r²SCAN+rVV10 gives the etch step (*Si)(*SiH)2SiF + HF(g) + HF(g) → (*SiH)2SiF2 + *SiH + HF(g) (HF breaking the Si-Si back bond, with a second HF as the proton's relay) on Si(110), with one H on each top Si atom (1.25 nm² cell) (remark: its k-points omit Γ, so the gap may be too wide) a highest occupied level of the slab (before the step, relative to vacuum) of -5.45 eV, a lowest unoccupied level of the slab (before the step, relative to vacuum) of -3.37 eV, a highest occupied level of the slab (after the step, with any gaseous product gone, relative to vacuum) of -5.69 eV and a lowest unoccupied level of the slab (after the step, with any gaseous product gone, relative to vacuum) of -3.58 eV. LDA predicts that cadmium-doped tetragonal ZrO₂ (space group P42/nmc) with Cd on 6.25% of its cation sites and compensating vacancies on 3.12% of its O sites (stress-free, one quasi-random Zr30Cd2O62 cell) (remark: not checked against measurements) has a mean optical permittivity of 5.52. DD-r²SCAN predicts that P replacing N in beta-Si₃N₄ in P6₃/m, hexagonal (on the N site with 3 Si neighbours at a mean 1.74 Å, net spin 1 μB at charge +1 and 0 μB at charge 0, in a metastable form at charge +1) (remark: one charge is never the lowest (negative U); one vibration describes it poorly; from an extrapolated curve; such barriers missed their lab check, and real ones can be far lower) has a classical capture barrier from the configuration-coordinate curves (hole capture at charge 0) of 0.03 eV. PBEsol + Landauer transport gives the Si impurity in the coherent twin boundary (Σ3 [11̄0](111) symmetric tilt) of FCC Rh (substituting for Rh, 3.2 solute atoms per nm²) (remark: the same calculation in r2SCAN missed its lab check on pure metals' clean boundaries; may not be converged) a specific resistance added to the clean boundary's of 0.232 fΩ m², a specific resistance of 0.309 fΩ m², a mean electron reflection probability of 40.5 % and a Landauer conductance per area of 1.309 ×10¹⁵ S/m². LDA gives perovskite-structured SrTiO₃ ((111) film clamped to the lattice of SrNbO3, space group Cc, pseudocubic axes a ≤ b ≤ c) (remark: the same calculation in r2SCAN+rVV10 missed its lab check; the cell is polar, so this may be a frozen ferroelectric's response; r2SCAN+rVV10 missed a lab check of how strain shifts anatase's soft mode; omits the quantum motion that keeps real SrTiO3 non-polar) a soft-mode frequency along a of 52 cm-1, a soft-mode frequency along b of 51 cm-1, a soft-mode frequency along c of 51 cm-1, a soft-mode share of the ionic permittivity along a of 0.26, a soft-mode share of the ionic permittivity along b of 0.42 and a soft-mode share of the ionic permittivity along c of 0.40. PBE0-D3(BJ)//ωB97X-D3(BJ) predicts that the dissociative (e,2e) reaction of gas-phase V(O)H₂ leading to neutral VH₂ and the O⁺ ion (remark: not checked against measurements) has a thermochemical threshold energy at 0 K of 19.85 eV. r²SCAN+rVV10 predicts that (111)-oriented polar orthorhombic Hf₀.₅Zr₀.₅O₂ (space group Pca2_1) between short-circuited (0001)-oriented ruthenium electrodes (6 cation planes thick, ordered alloy, hcp Ru strained to fit the film, abrupt single-domain model, polarization counted from cubic fluorite, with Si in place of all the outermost cations at its top interface, polarized away from the top interface, at the interface that the polarization points toward) (remark: not checked against measurements; the film became distorted at an interface) has an areal density of contacts from the film's Hf to the electrode's Ru of 13.3 per nm², a shortest length of contacts from the film's Hf to the electrode's Ru of 2.99 Å and a mean length of contacts from the film's Hf to the electrode's Ru of 3.29 Å. PBEsol on r²SCAN+rVV10 geometries gives an isolated slab of 8 cation layers cleaved from bulk Fm-3m fluorite CeO₂ parallel to (110) (with 4 H2O taken up on each face per 42 Å² cell) (remark: not checked against measurements) an energy relative to the bulk cubic (fluorite, Fm-3m) phase and free H2O at 0 K of -78.0 meV per cation. rev-vdW-DF2 gives CO on P's site in free-standing monolayer phosphorene (remark: not checked against measurements) a formation energy when neutral (from graphite, O2 gas and black P) of -0.56 eV and a formation energy when neutral (with P from the monolayer itself and the rest from the elements) of -0.46 eV. LAK on r²SCAN geometries predicts that an O atom (bonded to 2 In and 2 Ga; to 2 In and 1 Ga without the defect; 3.32 Å from the defect) at an O vacancy holding one H (charge -1; as H on metal; the missing O was bonded to 2 In, 1 Ga and 1 Zn; nearest metals In at 1.5 Å, In at 1.8 Å, In at 2.6 Å, In at 2.8 Å and Ga at 3.4 Å) in amorphous In-Ga-Zn-O (In:Ga:Zn = 2:3:1) (remark: such values missed their lab check; a learned potential made the glass; metals trap two of the electrons, and in HSE06 such forms are almost never as stable as charge +1) has a quadrupole coupling C_Q of ¹⁷O of -3.36 MHz. ωB97X-D3(BJ) predicts that the abstraction AlH(CH₃)₂(g) + O(g) → Al(CH₃)₂(g) + OH(g) has a Al-H distance (reacting bond in the first reactant) of 1.59 Å, a Al-H Mayer bond order (reacting bond in the first reactant) of 0.94 and a Hirshfeld charge on the Al in the first reactant of 0.55 e. r²SCAN+rVV10 predicts that La_Hf–V_O pair at the 180° (010) DW in polar o-phase HfO₂ (Pca2_1) (with the tetragonal pattern reversed and the polar layers in register, which is locally Pbca, charge +1, defect at (0, 0, 0) and (0.25, -0.25, 0.25) of the non-polar parent's cell, 3-fold O site, one defect per 53 Å² of wall) (remark: not checked against measurements; the defect's form is only metastable; uncorrected for its images' field, which can attract the wall) has a binding energy to the wall (positive if they attract) of 0.068 eV and a size of its energy difference between the two domains of 0.000 eV. HSE06 (partly with r²SCAN force constants) + T-matrix and Boltzmann transport predicts that Al replacing Ga in wurtzite GaN (neutral, averaged over directions) (remark: the same calculation in r2SCAN missed its lab check) has a threshold defect concentration (lowering the lattice thermal conductivity at 300 K by 10%) of 2.3e+19 cm⁻³ and a threshold defect concentration (lowering the lattice thermal conductivity at 300 K by 50%) of 5.2e+20 cm⁻³. a collision-limit estimate on ωB97M(2)//PBE0-D3(BJ) gives the gas-phase reaction Co(acac)2 → Co(acac) + acac (acac: acetylacetonato) (remark: not checked against measurements) a log10 of an upper bound on the high-pressure rate constant in s⁻¹ (200 °C) of -26.0, a log10 of an upper bound on the high-pressure rate constant in s⁻¹ (300 °C) of -17.8 and a log10 of an upper bound on the high-pressure rate constant in s⁻¹ (400 °C) of -12.1. one-shot HSE06 on r²SCAN+rVV10 orbitals and geometries gives a free-standing (100) film of 6 cation layers cut from polar orthorhombic (Pca21) HfO2 (polar axis c, with 2 H2O taken up on each face per 25 Å² cell) (remark: not checked against measurements) an energy relative to the bulk monoclinic (P21/c) phase and free H2O at 0 K of 78.6 meV per cation and an energy of the crystal that it was cut from relative to the bulk monoclinic (P21/c) phase of 71.9 meV per cation. r²SCAN+rVV10 gives a bilayer of α-In2Se3 (fourfold side down) on α-In2Se3 (fourfold side up) with its upper layer shifted 5/12 of the cell's long diagonal from AcBbA AbBcA stacking (at +2% biaxial strain, sites lettered from the bottom, anions in capitals, AcBbA BcCaB is at 1/3) (remark: not checked against measurements; a layer's own planes slip at some shifts, so it may keep its form only by symmetry) an energy relative to AcBbA BcCaB stacking of 11.80 meV per unit cell, an interlayer spacing between the facing atomic planes of 3.152 Å and an electrostatic potential step (vacuum above minus below) of 7.8 mV. scalar-relativistic r²SCAN predicts that the isolated neutral Ca–Se diatomic system (lowest electronic state found, head-on collision, by centre-of-mass energy) (remark: not checked against measurements) has a distance of closest approach (at 1000 eV) of 0.535 Å and a distance of closest approach (at 3000 eV) of 0.3666 Å. r²SCAN+rVV10//rev-vdW-DF2 gives SiClF adspecies on the Si termination of CoSi₂(111) (remark: the same calculation in rev-vdW-DF2 missed its lab check) a formation energy (against HF(g), SiH4(g), HCl(g) and H2(g)) of -3.03 eV. r²SCAN+rVV10 predicts that OH adsorbed on low-cristobalite SiO₂(101) with a surface Si–CH₃ density of 4.9 nm⁻² (coverage 0.61 per nm², intact) (remark: at best metastable, as a reacted form is lower in r2SCAN+rVV10) has a net Bader charge on the adsorbate of -0.03 e, a vacuum level shift on adsorption of 0.20 eV and a magnitude of the adsorbate's Hirshfeld spin moment of 0.96 μB. r²SCAN+rVV10 predicts that Ti-doped m-HfO₂ (P21/c), 6.25 cat% Ti (clamped to the polar phase's (111) plane at 0% biaxial strain, in its own lowest orientation, one quasi-random Hf30Ti2O64 cell) (remark: the monoclinic phase is strongly distorted) has a mean Bader charge of Ti of 2.36 e, a mean Bader charge of Hf of 2.73 e and a mean Bader charge of O of -1.35 e. r²SCAN ΔSCF gives Al on Ge's site next to As on Ge's site in diamond-cubic Ge in Fd-3m (at the measured lattice, charge 0, atom: Al with 3 Ge at 2.44 to 2.45 Å and 1 As at 2.48 Å, part of the defect) (remark: such values missed their lab check, which had only other elements; one k-point can split like atoms by about 0.3 eV) a core-level Al 2p binding-energy shift (relative to Al on Ge's site at charge -1) of 0.62 eV, an initial-state part of the Al 2p shift (relative to Al on Ge's site at charge -1) of 0.59 eV and a final-state (screening) part of the Al 2p shift (relative to Al on Ge's site at charge -1) of 0.03 eV. rev-vdW-DF2//r²SCAN+rVV10 gives adsorbed CH₃F on a bare α-Al₂O₃ (0001) surface (coverage 0.73 per nm², intact) (remark: not checked against measurements) an adsorption energy (negative if bound) of -0.91 eV. HSE06 (partly with r²SCAN force constants) + T-matrix and Boltzmann transport predicts that Sb replacing Al in wurtzite AlN in P6₃mc, hexagonal (neutral, 1e20 defects/cm³, averaged over directions) (remark: the same calculation in r2SCAN missed its lab check) has a lattice thermal conductivity at 300 K (with only the defect's mass change) of 139 W/(m K) and a lattice thermal conductivity at 300 K (with only the defect's force-constant change) of 137 W/(m K). r²SCAN on r²SCAN+rVV10 geometries gives a free-standing (100) film of 6 cation layers cut from β (C2/m) Ga2O3 (indexed on a 12.2 × 3.0 × 5.8 Å cell, 2×1 cell, with 4 HF taken up on each face per 35 Å² cell) (remark: not checked against measurements) a surface energy (mean of both faces, relative to the crystal and free HF at 0 K) of -0.84 J/m2, an energy relative to the bulk β (C2/m) phase and free HF at 0 K of -154.1 meV per cation and an energy change from the bare film (per HF taken up, negative if favorable) of -0.834 eV.